The reaction Ru(C6H6)* + H2 → Ru(H2)* + C6H6 (with the co-reactant's H-H bond parted) on hydroxylated monoclinic ZrO2(-111), with 4.5 bridging OH per nm², carrying the product of Ru(C6H6)(chd) → Ru(C6H6)* + chd (1.33 nm² cell) was studied in r2SCAN+rVV10, where its interatomic distance across the newly formed Ru–H bond in the relaxed product equals 1.65 Å.